Calculations on LiGeBiSe3 (space group Pm) with HSE yield an energy measured from that of the P3m1 ordering with an unlike-pair fraction of 33% of 12.48 meV per atom.